{"formula": "PbSr3Br8", "sg": "C222, orthorhombic", "xc": "r2SCAN+rVV10", "electron effective mass [m0]": 1.30}
{"formula": "NbBiSe2", "sg": "R-3m, rhombohedral", "xc": "r2SCAN", "shear modulus [GPa]": 17.1, "modulus of elasticity [GPa]": 47.2, "Poisson ratio (ν)": 0.38, "density ρ [g/cm^3]": 7.75, "bulk modulus under hydrostatic loading [GPa]": 65.8, "universal elastic anisotropy index": 14}